First-principles data

Pt2ZnGa2 (P-3m1), Cu substituting for Zn, 1 in 6 by DFT-r2SCAN => DOS within ~0.4 eV of E$_{F}$ 0.303 states/eV per atom
Ba2Pd6BAs (C2/m) by TASK => DOS within ~0.4 eV of E$_{F}$ 0.439 states/eV per atom
Cu$_{8}$Ti$_{3}$ (C2/m, no. 12) by DFT-PBEsol => DOS within ~0.4 eV of E$_{F}$ 0.725 states/eV per atom, DOS spin polarization near E$_{F}$ 2.88 %, largest atomic spin magnetic moment 0.225 μB
AgCo$_{3}$CuAl$_{3}$ (P4mm, no. 99) by DFT (LDA) => DOS within ~0.4 eV of E$_{F}$ 0.799 states/eV per atom, DOS spin polarization near E$_{F}$ -48.94 %, largest atomic spin magnetic moment 1.535 μB
Sr$_{5}$Al$_{5}$Sn (P$\bar{6}$m2, no. 187), neutral interstitial B (B$_\text{i}$), 44-atom cell by DFT-PBEsol => DOS within ~0.4 eV of E$_{F}$ 0.386 states/eV per atom
Sr$_{3}$NbTi$_{2}$O$_{9}$ (Cmmm, no. 65), neutral O-site vacancy (V$_\text{O}$) (site 4 of 4), 30-atom cell by mBEEF => DOS within ~0.4 eV of E$_{F}$ 0.275 states/eV per atom
LaAg$_{4}$Sn (F$\bar{4}$3m, no. 216), neutral La-site vacancy (V$_\text{La}$), 24-atom cell by AM05 => DOS within ~0.4 eV of E$_{F}$ 0.303 states/eV per atom
AuCu$_{3}$ (P6$_{3}$/mmc, no. 194), Li-on-Cu substitution (Li$_\text{Cu}$), 1 in 18 by DFT-r2SCAN => DOS within ~0.4 eV of E$_{F}$ 0.307 states/eV per atom